Calculated properties

ordered ZrAsTe0.5S0.5 (Imm2, no. 44) by r²SCAN -> computed band gap with SOC 0.00 eV
Ca2MgPt2Sn3 (Cm, no. 8) by r²SCAN -> computed band gap with SOC 0.00 eV
NiIrB (F-43m, no. 216) by r²SCAN -> computed band gap with SOC 0.00 eV
Rb4Sc3USe8 (R-3m, no. 166) by r2SCAN+rVV10 -> computed band gap with SOC 0.00 eV